DFT results

## amorphous InGaZnO4 (cooled at 3 K/ps), O atom (bonded to 1 In, 1 Ga and 1 Zn; 3.03 Å from the defect) at interstitial H (charge -1; as H on metal; nearest metals Ga at 1.6 Å, Zn at 2.0 Å, Ga at 2.7 Å, Ga at 2.8 Å and Zn at 3.0 Å)
HSE06 on r2SCAN geometries results
remark: such values missed their lab check; a learned potential made the glass; usually not the lowest form at this charge
¹⁷O NMR quadrupolar coupling parameter C_Q: 4.76 MHz